Simulation summary

compound; space group; system; method; remark; highest-frequency Γ mode without LO–TO splitting [1/cm]
Mg3PI3; Pm; -; DFT (r2SCAN); without LO-TO splitting; 409
calcium scandium oxide Ca3Sc2O6; I4/mmm; in the unit cell of Ca3Al2O6; r2SCAN+D3(BJ); without LO-TO splitting; 854
NaHTe; P21/m; -; AM05; without LO-TO splitting; 1933
Hf-Ni compound HfNi5; Cmmm; in the unit cell of HfPd5; DFT-PBEsol; without LO-TO splitting; 134
Hf3Te2; I4/mmm; +1.5% biaxial strain in the (001) plane; rVV10; without LO-TO splitting; 167
V-Co compound VCo; Pm-3m; -; DFT (LDA); without LO-TO splitting; 194
Ge2SeTe; R3m; -; rVV10; without LO-TO splitting; 199
Co-Pd-Ni compound Co2PdNi2; C2/m; -; EAM (force field); without LO-TO splitting; 263
barium tantalum tin oxide Ba2TaSnO6; P4/mmm; uniaxial [110] strain of +1.5%, laterally clamped; DFT-PBEsol; without LO-TO splitting; 656
lanthanum titanium indium oxide La2TiInO6; R-3; -; hybrid DFT (HSE06); without LO-TO splitting; 689
lithium bismuth sulfide LiBiS2; R-3m; +0.75% equibiaxial strain in (0001); DFT-PBEsol; without LO-TO splitting; 265
ordered Cs0.5K1.5Te; P-4m2; -; DFT (r2SCAN); without LO-TO splitting; 123